DFT results

[rVV10] H4SnP2F2 (space group C2/m), ε_biax = -3% in the (001) plane: energy relative to the unstrained structure = 5.596 meV atom⁻¹, half-trace of the in-plane stress tensor (compression negative) = -2.141 GPa
[SevenNet-0 (machine-learned potential)] Ag2In (space group Cmcm), +0.75% biaxial strain in the (001) plane: energy relative to the unstrained structure = 0.454 meV atom⁻¹, half-trace of the in-plane stress tensor (compression negative) = 0.470 GPa
[WC] zirconium germanate (space group Cmmm), ε_biax = -1.5% in the (001) plane: energy relative to the unstrained structure = 6.361 meV atom⁻¹, half-trace of the in-plane stress tensor (compression negative) = -5.987 GPa
[DFT-r2SCAN] RbMg4P2As (space group P4/mmm), +1.2% uniaxial strain along [100]: energy relative to the unstrained structure = 0.991 meV atom⁻¹, uniaxial tensile stress (negative in compression) = 1.052 GPa
[DFT-PBEsol] Ge2BiSbSe5 (space group Cm), +1% [100] uniaxial strain: energy relative to the unstrained structure = 0.491 meV atom⁻¹, uniaxial tensile stress (negative in compression) = 0.609 GPa
[HISS+SOC] cubic tin telluride, +1% [110] uniaxial strain: energy relative to the unstrained structure = -1.485 meV atom⁻¹, uniaxial tensile stress (negative in compression) = -0.478 GPa
[optB88-vdW] Ca2Cd3Se4Te (space group Cm), +0.75% uniaxial strain along [100]: energy relative to the unstrained structure = 0.331 meV atom⁻¹, uniaxial tensile stress (negative in compression) = 0.532 GPa
[optB88-vdW] NaLi2AgI4 (space group I-42m), -4.5% uniaxial strain along [110]: energy relative to the unstrained structure = 2.228 meV atom⁻¹, uniaxial tensile stress (negative in compression) = -0.494 GPa
[DFT-r2SCAN] rock-salt tantalum carbide, +3% [110] uniaxial strain (remark: doubtful): energy relative to the unstrained structure = 13.99 meV atom⁻¹
[DFT-r2SCAN] Ba2HfZrO6 (space group Fm-3m), -3% biaxial strain in the (001) plane, other dimensions held: energy relative to the unstrained structure = 39.51 meV atom⁻¹, half-trace of the in-plane stress tensor (compression negative) = -15.23 GPa
[PET-OMat-S (machine-learned potential)] Ag2Rh5 (space group I4/mmm), +1% uniaxial strain along [001]: energy relative to the unstrained structure = 0.755 meV atom⁻¹, uniaxial tensile stress (negative in compression) = 1.587 GPa
[r²SCAN+rVV10] 1T-titanium disulfide, +2% [11-20] uniaxial strain: energy relative to the unstrained structure = 3.160 meV atom⁻¹, uniaxial tensile stress (negative in compression) = 2.816 GPa
[DFT-PBEsol] Mg2SeTe (space group R-3m), +1% axial strain along [1-100] at fixed cross-section: energy relative to the unstrained structure = 0.712 meV atom⁻¹, uniaxial tensile stress (negative in compression) = 1.026 GPa
[DFT-r2SCAN] Ag4Cl3Br (space group I-42m), +1.5% [001] uniaxial strain: energy relative to the unstrained structure = 0.031 meV atom⁻¹, uniaxial tensile stress (negative in compression) = 0.024 GPa
[PET-OMAD-S (machine-learned potential)] zinc molybdate (space group P21/c), ε_biax = -1.5% in the (001) plane, all other strains zero: energy relative to the unstrained structure = 0.761 meV atom⁻¹, half-trace of the in-plane stress tensor (compression negative) = -0.265 GPa
[CHGNet 0.3.0 (machine-learned potential)] SnLiBr3 (space group P21/m), strained +2.25% in shear between [100] and [010]: energy relative to the unstrained structure = 0.047 meV atom⁻¹, tangential stress = 0.020 GPa
[DFT (LDA)] MgCdZn2S4 (space group R3m), -2.4% uniaxial strain along [11-20]: energy relative to the unstrained structure = 2.546 meV atom⁻¹, uniaxial tensile stress (negative in compression) = -1.652 GPa
[PET-OMAD-S+D3(BJ) (machine-learned potential)] cubic boron arsenide (space group F-43m), +1% [001] uniaxial strain: energy relative to the unstrained structure = 0.920 meV atom⁻¹, uniaxial tensile stress (negative in compression) = 2.176 GPa
[rVV10] SnGaAlI6 (space group R3), +1% [1-100] uniaxial strain: energy relative to the unstrained structure = 0.231 meV atom⁻¹, uniaxial tensile stress (negative in compression) = 0.172 GPa
[r²SCAN+rVV10] chalcopyrite CdSnAs2 (space group I-42d), -0.5% biaxial strain in the (100) plane: energy relative to the unstrained structure = 0.316 meV atom⁻¹, half-trace of the in-plane stress tensor (compression negative) = -0.360 GPa
[MS1] Li2KRbSe2 (space group P4mm), ε_biax = +1.5% in the (110) plane: energy relative to the unstrained structure = 1.715 meV atom⁻¹, half-trace of the in-plane stress tensor (compression negative) = 0.726 GPa
[DFT-HSE06] AlRu2Nb (space group Fm-3m), +0.5% [111] uniaxial strain: energy relative to the unstrained structure = 0.417 meV atom⁻¹, uniaxial tensile stress (negative in compression) = 1.847 GPa
[DFT-r2SCAN] Al3ScN4 (space group Amm2), ε_biax = +2% in the (010) plane: energy relative to the unstrained structure = 10.12 meV atom⁻¹, half-trace of the in-plane stress tensor (compression negative) = 7.236 GPa
[DFT (LDA)] Ga3InNP2As (space group Pmm2), ε_biax = -1.5% in the (001) plane: energy relative to the unstrained structure = 3.800 meV atom⁻¹, half-trace of the in-plane stress tensor (compression negative) = -2.178 GPa